GGA-PBEsol run on MgHgS2 in Pmn21 finished: B0 = 57 GPa
PET-OMAD-S (machine-learned potential) run on ReAlSn intermetallic in P4/nmm finished: B0 = 161 GPa
HISS run on Zr₂Sn intermetallic in I4/mmm finished: B0 = 118 GPa
GGA-PBEsol run on SrAg₄In intermetallic in F-43m finished: B0 = 75 GPa
MACE-MPA-0 (machine-learned potential) run on In4AlAs3Sb2 in R3m finished: B0 = 47 GPa
r²SCAN run on LaHTeS in Pm finished: B0 = 31 GPa
GGA-PBEsol run on Li₃Au₄Zn intermetallic in P4/mmm finished: B0 = 86 GPa
optB86b-vdW run on Au₃Zn intermetallic in P-6m2 finished: B0 = 140 GPa
SevenNet-0 (machine-learned potential) run on Ga₂Al₃PN₄ in R3m finished: B0 = 156 GPa
GGA-PBEsol run on rubidium sodium hydride (Rb₅NaH₆) in P-62m finished: B0 = 13 GPa
rVV10 run on Li2OsCl6 in R-3 finished: B0 = 22 GPa
GGA-PBEsol run on ordered TaW₀.₅Mo₀.₅As₂ in Amm2 finished: B0 = 198 GPa